1. ZrSi$_{3}$C$_{4}$ [Pmm2]: vdW-DF (remark: doubtful: it includes the strain energy of another functional's geometry) energy of formation 0.51 eV per atom
2. MnCoSb6 [C2/m]: PET-OMat-S (machine-learned potential) energy of formation -0.08 eV per atom
3. Tl$_{2}$SiBrI$_{5}$ [I4mm]: MACE-MPA-0 (machine-learned potential) energy of formation -0.60 eV per atom
4. rhombohedral Al4C3 [R-3m]: SCAN (remark: doubtful: it includes the strain energy of another functional's geometry) energy of formation -0.27 eV per atom [experimental value: formation enthalpy -209 kJ/mol (298 K)]
5. GeSi$_{5}$C$_{6}$ [P3m1]: GGA-PBE energy of formation -0.15 eV per atom
6. CaLaNiO4 [Cmcm]: PBE+U energy of formation -2.69 eV per atom
7. Mo$_{2}$Nb$_{3}$N$_{5}$ [R-3m]: GGA-PBE energy of formation -0.58 eV per atom
8. AuIn$_{2}$ [P-3m1]: LAK (remark: doubtful: it includes the strain energy of another functional's geometry) energy of formation -0.10 eV per atom [experimental value: AuIn2 (Fm-3m): formation enthalpy -18 kcal/mol (298.15 K)]
9. PtCoSi$_{2}$ [P4/mmm]: BLYP (remark: doubtful: it includes the strain energy of another functional's geometry) energy of formation 0.12 eV per atom
10. CeAsS [P4/nmm]: MACE-MPA-0 (machine-learned potential) energy of formation -1.56 eV per atom
11. FeAl$_{2}$ [Pmmm]: GGA-PBE energy of formation -0.31 eV per atom [experimental value: FeAl2 (P-1): formation enthalpy -81.46 kJ/mol (298 K)]
12. Zr$_{6}$HfGeO$_{16}$ [C2]: MACE-MPA-0 (machine-learned potential) energy of formation -3.32 eV per atom
13. Sc4C3N [Pm-3m]: r²SCAN energy of formation -0.76 eV per atom
14. LiTi2N3 [Cmcm]: PET-OMAD-S (machine-learned potential) energy of formation -1.50 eV per atom
15. Ga$_{4}$AlAsPSb$_{3}$ [P1], P1-ordered, unlike-pair fraction 80%: r²SCAN energy of formation -0.32 eV per atom
16. ScGa$_{2}$AlO$_{6}$ [Cm]: GGA-PBE energy of formation -2.42 eV per atom